formula; space group; functional; theoretical band gap with SOC [eV]
BiScS2; C2/c; HSE06 hybrid DFT; 0.00
SnGa8In3; No. 160; r2SCAN meta-GGA; 0.00
Ga2BiAs; R3m; HSE06 hybrid DFT; 0.00
Al4GaIrSc; No. 123; r2SCAN meta-GGA; 0.00
Ru3Ir; Pmm2; r2SCAN meta-GGA; 0.00
ordered SnTa0.5Nb0.5S2; No. 187; HSE06 hybrid DFT; 0.00
ZnIr2Mg2; No. 127; r2SCAN meta-GGA; 0.00
Nb2TaSe2S4; No. 156; r²SCAN+rVV10; 0.00